When TiGeSb [P4/nmm] is calculated with r²SCAN, the stiffness coefficient c11 is 206 GPa, the stiffness coefficient c12 is 70.4 GPa, the stiffness coefficient c13 is 48.9 GPa, the stiffness coefficient c33 is 219 GPa, the stiffness coefficient c44 is 83.9 GPa and the stiffness coefficient c66 is 109 GPa.
We ran r²SCAN on Ta3La2O8S2 [Pnnm] and found that its stiffness coefficient c44 is 73.5 GPa, its stiffness coefficient c55 is 74.5 GPa and its stiffness coefficient c66 is 50.6 GPa.
We ran r2SCAN+rVV10 on YPSe3S [P-1] and found that its stiffness coefficient c11 is 72.2 GPa, its stiffness coefficient c12 is 13.9 GPa, its stiffness coefficient c13 is 14.5 GPa, its stiffness coefficient c22 is 62.0 GPa, its stiffness coefficient c23 is 11.8 GPa and its stiffness coefficient c33 is 25.1 GPa.
When Ca2ScPt7Si3 (calcium scandium platinum silicide) [I-4m2] is calculated with r²SCAN, the stiffness coefficient c11 is 219 GPa, the stiffness coefficient c12 is 125 GPa, the stiffness coefficient c13 is 117 GPa, the stiffness coefficient c33 is 223 GPa, the stiffness coefficient c44 is 56.4 GPa and the stiffness coefficient c66 is 75.7 GPa.
When C18H10Cl2N2O2 [P-1] is calculated with r2SCAN+rVV10, the stiffness coefficient c44 is 12.4 GPa, the stiffness coefficient c55 is 8.4 GPa, the stiffness coefficient c66 is 11.7 GPa, the stiffness coefficient c14 is 1.9 GPa, the stiffness coefficient c15 is -0.5 GPa and the stiffness coefficient c16 is 1.5 GPa.
We ran r²SCAN on the Fe-Co-Ga compound FeCo4Ga [C2/m] and found that its stiffness coefficient c46 is 2.0 GPa.
We ran r2SCAN+rVV10 on YPSe2S2 [P-1] and found that its stiffness coefficient c11 is 74.9 GPa, its stiffness coefficient c12 is 16.7 GPa, its stiffness coefficient c13 is 17.5 GPa, its stiffness coefficient c22 is 62.9 GPa, its stiffness coefficient c23 is 10.8 GPa and its stiffness coefficient c33 is 25.1 GPa.
We ran r²SCAN on K2PbO2 (potassium lead oxide) [P-1] and found that its stiffness coefficient c24 is -1.7 GPa, its stiffness coefficient c25 is 0.2 GPa, its stiffness coefficient c26 is -1.0 GPa, its stiffness coefficient c34 is 3.0 GPa, its stiffness coefficient c35 is 0.9 GPa and its stiffness coefficient c36 is -0.5 GPa.
We ran r2SCAN+U on manganese cordierite Al4Mn2Si5O18 and found that its stiffness coefficient c44 is 40.7 GPa, its stiffness coefficient c55 is 46.8 GPa and its stiffness coefficient c66 is 60.1 GPa.
When the Ca-Pt-Cu compound Ca2Pt2Cu [Immm] is calculated with r²SCAN, the stiffness coefficient c11 is 156 GPa, the stiffness coefficient c12 is 92.0 GPa, the stiffness coefficient c13 is 46.0 GPa, the stiffness coefficient c22 is 182 GPa, the stiffness coefficient c23 is 52.0 GPa and the stiffness coefficient c33 is 133 GPa.
We ran r2SCAN+U on CoMgP4O12 [C2/c] and found that its stiffness coefficient c44 is 68.1 GPa, its stiffness coefficient c55 is 43.7 GPa, its stiffness coefficient c66 is 46.1 GPa, its stiffness coefficient c15 is 3.7 GPa, its stiffness coefficient c25 is -5.4 GPa and its stiffness coefficient c35 is 1.2 GPa.
When the V-Mn-Co compound V3Mn4Co [P4/mmm] is calculated with r²SCAN, the stiffness coefficient c11 is 234 GPa, the stiffness coefficient c12 is 54.5 GPa, the stiffness coefficient c13 is 52.5 GPa, the stiffness coefficient c33 is 242 GPa, the stiffness coefficient c44 is 86.2 GPa and the stiffness coefficient c66 is 93.1 GPa.
When La2SiO5 [P21/c] is calculated with r²SCAN, the stiffness coefficient c11 is 166 GPa, the stiffness coefficient c12 is 75.3 GPa, the stiffness coefficient c13 is 102 GPa, the stiffness coefficient c22 is 92.2 GPa, the stiffness coefficient c23 is 99.8 GPa and the stiffness coefficient c33 is 234 GPa.
When BaNi2P3 (barium nickel phosphide) [Cmcm] is calculated with r²SCAN, the stiffness coefficient c44 is 25.6 GPa, the stiffness coefficient c55 is 64.3 GPa and the stiffness coefficient c66 is 23.2 GPa.
We ran r2SCAN+U on double perovskite UNiSr2O6 and found that its stiffness coefficient c44 is 61.8 GPa, its stiffness coefficient c55 is 54.5 GPa, its stiffness coefficient c66 is 49.5 GPa, its stiffness coefficient c15 is -1.6 GPa, its stiffness coefficient c25 is 0.2 GPa and its stiffness coefficient c35 is 2.5 GPa.
When the Ti-Fe-Ru compound Ti5Fe4Ru [P4/mmm] is calculated with r²SCAN, the stiffness coefficient c11 is 429 GPa, the stiffness coefficient c12 is 98.7 GPa, the stiffness coefficient c13 is 102 GPa, the stiffness coefficient c33 is 427 GPa, the stiffness coefficient c44 is 90.6 GPa and the stiffness coefficient c66 is 92.2 GPa.